According to DFT-r2SCAN, an Al–Fe defect pair (Al_Si–Fe_i) in Si-I (net spin 4 μB at charge +1 and 3 μB at charge 0) (remark: one charge would lose its carrier to a band; such values missed their lab check) has a reorganization energy in charge state +1, from the optimized geometry of charge state 0 of 0.07 eV, a S (q = +1, from the q = 0 geometry) of 4.0, an effective phonon energy ħΩ in charge state +1, along the +1/0 configuration coordinate of 17 meV, a reorganization energy in charge state 0, from the optimized geometry of charge state +1 of 0.09 eV, a S (q = 0, from the q = +1 geometry) of 5.4 and an effective phonon energy ħΩ in charge state 0, along the +1/0 configuration coordinate of 17 meV.

At the DD-r2SCAN level, interstitial H in cubic Sc2O3 in Ia-3 (net spin 0 μB at charge +1 and 1 μB at charge 0) (remark: one charge is never the lowest (negative U); from an extrapolated curve; such values missed their lab check) shows a reorganization energy in charge state 0, from the optimized geometry of charge state +1 of 3.92 eV.

According to HISS, interstitial O in HfZrO4 in Pc (net spin 1 μB at charge +1 and 0 μB at charge 0) (remark: one charge is never the lowest (negative U); such values missed their lab check) has a reorganization energy in charge state +1, from the optimized geometry of charge state 0 of 1.36 eV, a S (q = +1, from the q = 0 geometry) of 34, an effective phonon energy ħΩ in charge state +1, along the +1/0 configuration coordinate of 36 meV, a reorganization energy in charge state 0, from the optimized geometry of charge state +1 of 1.49 eV, a S (q = 0, from the q = +1 geometry) of 36 and an effective phonon energy ħΩ in charge state 0, along the +1/0 configuration coordinate of 37 meV.

According to HISS, a Si–O defect pair (Si_C–O_i) in 4H-SiC in P63mc (on the quasi-cubic site of C, net spin 1 μB at charge +3 and 0 μB at charge +2) (remark: one charge is never the lowest (negative U); such values missed their lab check) has a reorganization energy in charge state +3, from the optimized geometry of charge state +2 of 0.55 eV, a S (q = +3, from the q = +2 geometry) of 11, an effective phonon energy ħΩ in charge state +3, along the +3/+2 configuration coordinate of 46 meV, a reorganization energy in charge state +2, from the optimized geometry of charge state +3 of 0.60 eV, a S (q = +2, from the q = +3 geometry) of 12 and an effective phonon energy ħΩ in charge state +2, along the +3/+2 configuration coordinate of 47 meV.